When SrPd4Ag (F-43m) is calculated with HSE06, the Poisson's ratio (Voigt–Reuss–Hill average) is 0.363. When a neutral vacancy on the S sublattice (V(S)) in H2ZnSO5 (C2/c) (calculated in a cell of 36 atoms) is calculated with r2SCAN, the M_tot per cell is 6 μB and the maximum spin magnetic moment on a single atom is 1.475 μB. We ran PBEsol on W-site Nb (Nb(W)) (next to 12 V and 2 W) in V13W3 (Amm2) (1 in every 6 substituted) and found that its energy of substitution is 0.41 eV. When the (110) surface plane of MgPt8 (I4/mmm) (film thickness 5.9 Å) is calculated with HISS, the density of states within about 0.2 eV of the Fermi energy is 0.580 states/eV per atom. We ran PBEsol on Hf-site Ti (Ti(Hf)) (next to 2 S and 4 Se) in a sheet of Hf2Zr3S7Se3 (1 in every 4 substituted) (remark: doubtful: it relaxed to a cell whose proportions differ from the given one's by over 8%) and found that its conduction band minimum below the vacuum level is 5.37 eV. We ran PBEsol on CoPTe (P2_1/c) (remark: without LO-TO splitting) and found that its highest-frequency Γ mode without LO–TO splitting is 393 1/cm. When N-site Ni (Ni(N)) in CN (Pnnm) (1 in every 24 substituted) is calculated with TM, the M_tot per cell is 1.002 μB and the maximum spin magnetic moment on a single atom is 0.304 μB. When CsAcS2 (R-3m) is calculated with r2SCAN+rVV10, the ΔH_f is -2.25 eV/atom. We ran HSE06 on Fe-site Mg (Mg(Fe)) in iron monoboride (FeB) (Cmcm) (1 in every 12 substituted) and found that its density of states within about 0.4 eV of the Fermi energy is 0.213 states/eV per atom, its spin polarisation near the Fermi level is -14.73 %, its M_tot per cell is 30.1 μB and its maximum spin magnetic moment on a single atom is 3.003 μB. When BaRhGe3 (I4mm) is calculated with r2SCAN, the density of states within about 0.2 eV of the Fermi energy is 0.375 states/eV per atom. When the (11-20) surface of MnNiF6 (R-3) (9.9 Å film) is calculated with r2SCAN, the E_vac − E_VBM is 8.28 eV. We ran HISS on the (110) surface of GaAlNP (Pmc21) (6.1 Å film) and found that its calculated energy band gap is 3.70 eV.